Calculated properties

compound & system & functional & remark & min. d(F–La), adsorbate F to surface La [Å] & largest adsorption-induced change in S-F bond length [Å] \\
\hline
SF6 adsorbed on bare hexagonal La2O3(0001) & 0.83 intact molecules per nm² & r²SCAN+rVV10 & at best metastable, as a reacted form is lower in r2SCAN+rVV10 & 2.94 & 0.015 \\